DFT results

| formula | space group | functional | max. atomic moment [μ_B] | μ_0M [T] |
|---|---|---|---|---|
| strontium niobium oxide Sr3Nb2O7 | #139 | HSE06 | 0.08 | 0.03 |